Calculated properties

| crystal | system | functional | volume [Å³ per atom] |
|---|---|---|---|
| cubic potassium hexafluoroaluminate | starting from the Fm-3m structure | DFT (LDA) | 14.6 |